Computed values

Calculations on substitutional Ta on the Al site at the Σ5 (310)[001] symmetric tilt grain boundary in L1₂-ordered Al3Sc (one solute atom per 1.06 nm²) with PBEsol (remark: not checked against measurements) yield a segregation energy from a substitutional site in bulk Al3Sc (negative if bound) (most stable site) of -1.43 eV.